Simulation summary

formula, space group, functional, bulk modulus B_0 [GPa]
Ti3GeN2, P63/mmc, r2SCAN, 210